Computed values

Bi₂Al₄O₉ [Pbam], (021) facet, outermost layer O, subsurface AlO
functional: r2SCAN meta-GGA
vertical relaxation of surface oxygen (negative towards the centre of the slab): 0.12 Å

Zr₃Si [P4₂/n], (110) facet, outermost layer 2 Zr, subsurface ZrSi
functional: r2SCAN meta-GGA
vertical relaxation of surface zirconium (negative towards the centre of the slab): -0.22 Å